Computed values

HSE06 on r²SCAN geometries predicts that an H atom (neighbours Ga at 1.60 Å (which has 3 O), In at 2.05 Å (5 O), Ga at 2.12 Å (4 O); nearest O at 2.47 and 2.47 Å) at an O vacancy holding one H (charge +1; as H on metal; the missing O was bonded to 1 In and 2 Ga; nearest metals Ga at 1.8 Å, Ga at 1.9 Å, In at 2.1 Å, Ga at 3.0 Å and Ga at 3.3 Å) in amorphous In-Ga oxide (In:Ga = 1:2) (remark: such values missed their lab check, which had only other elements; a learned potential made the glass) has a ²H quadrupolar coupling constant (C_Q) of 0.076 MHz and an EFG asymmetry parameter η of 0.47.
rev-vdW-DF2//r²SCAN+rVV10 gives β-Si3N4(10-10) (4.5 NH2/nm², 4.5 NH/nm²) after uptake of 4.5 HF/nm² (1.32 nm² slab cell) a vacuum level offset between the modified and unmodified surfaces (modified minus unmodified), referenced to the bulk-like region of the slab of 0.24 eV.
harmonic transition-state theory on r²SCAN+rVV10//rev-vdW-DF2 predicts that the reaction Sc(Me-amd)Cp2* → Sc(cyclo[CCHCHCHCH])(Me-amd)(Cp)* + H* on Al/Sc-terminated Al3Sc(111) precovered with 2.5 CH3CH(CH2)CH3 per nm² (2.03 nm² cell, Me-amd: N,N'-dimethylacetamidinate) (remark: the same calculation in rev-vdW-DF2 missed its lab check on clean surfaces' barriers; any barrier to entering the layer is left out; may be too fast, as any rise to the separated fragments isn't counted) has a decadic logarithm of the reactive sticking coefficient at 300 °C in the absence of blocking by the layer of -5.5.
rev-vdW-DF2 gives the band of the O-H stretch of weakly hydrogen-bonded OH bonded to Si (the higher in wavenumber of 2 such; 3 modes per cell) at the reacting site before the step O-H* + SiMe3Cl → O-SiMe2Cl* + CH4 on α-cristobalite SiO2(101) with 4.9 single silanols per nm² (1.6 nm² cell) (remark: not checked against measurements) an IR band intensity per simulation cell (electric field along the surface normal) of 8.3 km/mol.
rev-vdW-DF2 gives an ordered monolayer of the phosphonic acid C8H19O3P (R-PO(OH)2 → RPO3H* + ½ H2, R = octyl) on bare CoSi2(111), ending in a Si-Co-Si trilayer (Γ = 4.1 molecules nm⁻², 2/cell) (remark: not checked against measurements) a bare-substrate work function of 5.32 eV.
HSE06 gives V_As near the HfO2/GaAs(110) interface (IF 1, upper (110) GaAs face against HfO2, depth 0.9 Å in GaAs, NN: 3 Ga, 1 Hf) (remark: one site in one model; the defect moves or rebonds away from this site; this method missed its lab check) an isotropic HFCC (75As) of the atom with the largest spin population, charge state -2 of 146.2 MHz.
DD-r²SCAN predicts that B on Mg's site next to Li on Mg's site in MgO [Fm-3m] (in its lowest form at each charge) (remark: the supercell may bias an open shell's anisotropy; not checked against measurements) has a biaxial strain coefficient of the defect formation energy ((001) plane, tensile positive), lowest value over all orientations, charge state +1, Fermi energy at the valence-band edge of -29 meV/%, a biaxial strain coefficient of the defect formation energy ((001) plane, tensile positive), highest value over all orientations, charge state +1, Fermi energy at the valence-band edge of -26 meV/%, a minimum ∂E_form/∂ε over orientations, uniaxial tension along [110] with lateral relaxation, charge state +1, Fermi level at Ev of -44 meV/% and a maximum strain derivative of the defect formation energy over orientations, uniaxial tension along [110], charge state +1, Fermi level at the VBM of 20 meV/%.
optB88-vdW//rev-vdW-DF2 gives the reaction HCOOH* → COOH* + H* on Rh(211) precovered with 1.7 (EtCp) per nm² (1.78 nm² cell) (remark: the same calculation in rev-vdW-DF2 missed its lab check on clean surfaces' barriers; the clean surface's cell may differ in width) a coverage-induced shift of the transition-state energy from its clean-surface value, both relative to the gas phase of -0.02 eV.